tBuOH adsorbed on amorphous Al2O3 with 7.2 OH per nm², molecular adsorption, coverage 0.90 nm⁻²; HSE06-D3//r2SCAN+rVV10 (remark: not checked against measurements; one small patch, and a learned potential made the glass; the surface is metastable, as it has a lower form); adsorption energy E_ads (negative = exothermic): -1.15 eV
BH3 adsorbed on Cl-precovered Mo(110) with 5.3 Cl atoms per nm², supercell area of 1.12 nm²; RPBE//rev-vdW-DF2 (remark: the same calculation in rev-vdW-DF2 missed its lab check on clean surfaces); E_ads (negative if bound): -1.72 eV; change in adsorption energy relative to the clean surface (positive = weaker binding): 0.71 eV
Si2H6 on the (101) surface of α-cristobalite SiO2 carrying 4.9 Si–CH3 groups per nm², molecular adsorption, coverage 0.61 nm⁻²; HSE06-D3//r2SCAN+rVV10 (remark: not checked against measurements); adsorption energy E_ads (negative = exothermic): -0.38 eV
atomic N on the (2×1)-reconstructed silicon (100) surface whose dimers each carry one OH and one H, with OH always on the same side of the row, coverage of 0.85 nm⁻²; r2SCAN+rVV10 (remark: not checked against measurements; the gap nearly closes, so it's sensitive to the cell and method; a bond of the surface opens); adsorption energy E_ads (negative = exothermic): -4.95 eV; E_ads (vs. ½ N2): -0.15 eV
NH2/hydroxylated m-HfO2(001), bridging OH density 7.6 nm⁻², molecular adsorption, coverage 0.95 nm⁻²; ωB97M-V//r2SCAN+rVV10 (remark: not checked against measurements); adsorption energy E_ads (negative = exothermic): -0.91 eV
CH3NH2 adsorbed on Hf/N-terminated HfN(100); optB88-vdW//rev-vdW-DF2 (remark: the same calculation in rev-vdW-DF2 missed its lab check; the program warned about an electronic state); E_ads (negative if bound): -1.28 eV; formation energy referenced to gas-phase CH4, NH3 and H2: -0.25 eV
RuO4 adsorbed on Ru(0001) with a precoverage of 5.9 CO nm⁻², supercell area of 1.02 nm²; r2SCAN+rVV10//rev-vdW-DF2 (remark: the same calculation in rev-vdW-DF2 missed its lab check on clean surfaces; a pose with a barely broken bond is lower; an adsorbed state may be short-lived; it may split as it lands); E_ads (negative if bound): -3.28 eV
Hf(NMe2)4 adsorbed on chlorinated rutile TiO2(110), with 2.6 terminal Cl and 2.6 bridging Cl per nm², molecular adsorption, coverage 0.87 nm⁻²; HSE06-D3//r2SCAN+rVV10 (remark: not checked against measurements; the program warned about an electronic state; partly dissociated, with a bond stretched by over 18%; the gap nearly closes, so it's sensitive to the cell and method; depends on the slab's thickness; at best metastable, as a reacted form is lower in r2SCAN+rVV10); adsorption energy E_ads (negative = exothermic): -1.26 eV
W(CO)6 adsorbed on TiN(111), with a full layer of O in the places of the next N, coverage 1.08 per nm², intact; rev-vdW-DF2 (remark: not checked against measurements; an idealized termination); adsorption energy E_ads (negative = exothermic): -0.35 eV